{"formula": "hexagonal niobium disilicide (NbSi2)", "sg": "P6_222", "case": "suspended (10-10)-oriented film, 0.37 nm in thickness,, 5-layer slab, Si-terminated on both sides, outermost Si–Si interlayer spacing 0.66 Å before relaxation", "xc": "PBEsol + non-self-consistent spin-orbit coupling on rescaled r²SCAN geometries", "DOS at EF [states/(eV atom)]": 0.450}
{"formula": "Pt", "sg": "Fm-3m", "case": "free-standing 1.18 nm thick (100) film, 6 atomic layers", "xc": "r²SCAN on rescaled PBEsol geometries", "DOS at EF [states/(eV atom)]": 1.93}